Simulation summary

formula	case	method	remark	result
gaseous SiFBrI⁺	singlet, cation of: bromofluoroiodosilyl radical	ωB97X-D3(BJ)	-	Hirshfeld charge on the Si atom 0.60 e; Hirshfeld charge on the F atom -0.10 e; Hirshfeld charge on the Br atom 0.19 e; Hirshfeld charge on the I atom 0.31 e
gaseous SiCl2I⁺	singlet, cation of: dichloroiodosilyl radical	ωB97X-D3(BJ)	-	Hirshfeld charge on the Si atom 0.51 e; Hirshfeld charge on each Cl atom 0.10 e; Hirshfeld charge on the I atom 0.29 e
gaseous SiFClBrI	name: bromochlorofluoroiodosilane	ωB97X-D3(BJ)	-	Hirshfeld charge on the Si atom 0.34 e; Hirshfeld charge on the F atom -0.18 e; Hirshfeld charge on the Cl atom -0.08 e; Hirshfeld charge on the Br atom -0.06 e; Hirshfeld charge on the I atom -0.02 e
gaseous SiH2(PMe3)⁺	doublet, cation of: dihydrido(trimethylphosphine)silicon	ωB97X-D3(BJ)	-	Hirshfeld charge on the Si atom 0.32 e; Hirshfeld charge on each lone H on the central Si -0.03 e; Hirshfeld charge on the trimethylphosphine ligand 0.74 e; Hirshfeld spin population on the Si atom 0.80; Hirshfeld spin population on each lone H on the central Si 0.04; Hirshfeld spin population on the trimethylphosphine ligand 0.12
gaseous SiH3(SMe)⁻	doublet, in loosely held pieces, anion of: (methanethiolato)silane	ωB97X-D3(BJ)	the ion is at best metastable	Hirshfeld charge on the Si atom 0.09 e; Hirshfeld spin population on the Si atom 0.00
gaseous Si(NH2)(OMe)3	name: aminotrimethoxysilane	ωB97X-D3(BJ)	-	Hirshfeld charge on the Si atom 0.53 e; Hirshfeld charge on the amido ligand -0.08 e; Hirshfeld charge on each methoxo ligand -0.15 e